Rh8GeSb2 (space group No. 71) / r2SCAN meta-GGA / unscreened plasma energy of free electrons: 2.84 eV / least unscreened plasma energy over polarisations: 2.45 eV / lowest plasmon: 14.81 eV / plasmonic quality −ε1/ε2 at 633 nm: 0.26 / sunlight absorbed by an opaque piece: 35 % / daylight through a 10 nm film: 13 %
CeNi5Si2 (space group No. 71) / r2SCAN meta-GGA / plasma frequency: 2.62 eV / rms Fermi velocity: 2.28 ×10⁵ m/s / resistivity times mean free path: 18.5 ×10⁻¹⁶ Ω m² / lowest plasma frequency: 2.35 eV / highest plasma frequency: 2.80 eV / resistivity times mean free path along best axis: 16.0 ×10⁻¹⁶ Ω m²
NaLiS (space group No. 129) / r2SCAN meta-GGA / hole mass (in the ab plane): 0.86 m_e / hole mass (along c): 4.0 m_e
Mg4As2O (space group I4/mmm) / r2SCAN meta-GGA / quadrupole coupling size (O): 0.534 MHz / highest NQR line (O): 0.160 MHz
KPb2TiBr8 (space group No. 2) / r2SCAN+U+rVV10 shifted to the HSE06 gap / refractive index at 589 nm (at 32° from a): 2.14 / refractive index at 589 nm (at 19° from c): 2.19 / refractive index at 589 nm (at 42° from b): 2.23
Ti2Mn2RhIrGa2 (space group No. 115) / r2SCAN meta-GGA / energy above hull: 44 meV/atom / cohesive energy: 4.87 eV/atom / density: 9.25 g/cm³ / formation energy with spin-orbit coupling: -0.608 eV/atom
Au4GaAl (space group No. 14) / r2SCAN meta-GGA / permittivity at 633 nm (ε1): -12 / permittivity at 633 nm (ε2): 20
ZnCoAl4O8 (space group No. 216) / HSE06 hybrid DFT / theoretical least direct gap: 5.06 eV